{"compound": "clean Mo(110)", "system": "band of the antisymmetric deformation of CH3 bonded to two Mo and Pt (mixed with the antisymmetric deformation of CH3 bonded to Pt; the higher in wavenumber of 2 such; one mode per cell) at the reacting site after the step Pt(MeCp)Me3 → Pt(MeCp)Me2* + Me*, simulation cell of 1.1 nm²", "method": "r2SCAN+rVV10", "remark": "other bonds also changed, which the equation doesn't show; the product may have lower forms", "participation of the named motion in the band [%]": 65}
{"compound": "(101)-oriented alpha-cristobalite SiO2 with 4.9 Q3 Si-OH surface sites per nm²", "system": "band of the rock of CH3 bonded to C (mixed with the C-C stretch of CH3 bonded to C; the 3rd highest in wavenumber of 3 such; 2 modes per cell) at the reacting site after the step O-SiMe3* + AlMe2(OiPr) → O-AlMe(OiPr)* + SiMe4 (earlier: SiMe3(NMe2) binds at O-H and loses NMe2 as HNMe2), simulation cell of 1.6 nm²", "method": "r2SCAN+rVV10", "remark": "the product may have lower forms", "participation of the named motion in the band [%]": 72}
{"compound": "β-Si3N4(0001) with 6.0 NH2 and 6.0 NH per nm²", "system": "band of the rock of NH2 bonded to Si (mixed with the Si-N stretch of NH2 bonded to Si; motion of the slab's own bonds; the lower in wavenumber of 2 such; one mode per cell) at the reacting site after the step N-H* + HfBr4 → N-HfBr3* + HBr, 1.5 nm² cell", "method": "r2SCAN+rVV10", "remark": "the product may have lower forms; less sure, as it couples to atoms that were held", "participation of the named motion in the band [%]": 50}
{"compound": "a-InGaZnO4 terminated by OH at an areal density of 6.9 nm⁻²", "system": "band of the rock of CH3 bonded to Al (the lower in wavenumber of 2 such; 2 modes per cell) at the reacting site before the step O-H* + O-AlMe2* → (O)2AlMe* + CH4 (earlier: AlMe3 monomer binds at O-H and loses Me as CH4), simulation cell of 1.2 nm²", "method": "r2SCAN+rVV10", "remark": "one small patch, and a learned potential made the glass; noisy force constants", "participation of the named motion in the band [%]": 63}